Calculated properties

Q: What does scalar-relativistic PBE0 give for an isolated neutral S–S atom pair (for the lowest-energy unrestricted determinant found) (remark: unlike r2SCAN's)?
A: The net number of unpaired spins (0.4 Å apart) is 2, the net number of unpaired spins (0.45 Å apart) is 2, the net number of unpaired spins (0.5 Å apart) is 2, the net number of unpaired spins (0.6 Å apart) is 2 and the net number of unpaired spins (0.7 Å apart) is 2.